ordered Na2Si0.5Ge0.5O3 (space group Cm) by PBE → average distance from Si to its 4 nearest neighbors 1.660 Å, average distance from Ge to its 4 nearest neighbors 1.786 Å
Ti2SiO6 (space group C2) by PBE → average distance from Si to its 4 nearest neighbors 1.636 Å, average distance from Ti to its 4 nearest neighbors 1.816 Å
SiGeCO6 (space group P2) by PBEsol → average distance from Si to its 4 nearest neighbors 1.611 Å, average distance from C to its 4 nearest neighbors 1.380 Å
ordered SnGe0.5Si1.5N4 (space group Pm) by PBE → average distance from Si to its 4 nearest neighbors 1.776 Å
InSi2NbO8 (space group I-4m2) by PBEsol (remark: doubtful) → average distance from Si to its 4 nearest neighbors 1.632 Å
GeSiN2O (space group Cm) by PBEsol → average distance from Si to its 4 nearest neighbors 1.709 Å
TiSi2O6 (space group C2) by PBE → average distance from Si to its 4 nearest neighbors 1.633 Å, average distance from Ti to its 4 nearest neighbors 1.816 Å
ordered Sn0.25Si0.75O2 (space group C2) by PBEsol → average distance from Si to its 4 nearest neighbors 1.624 Å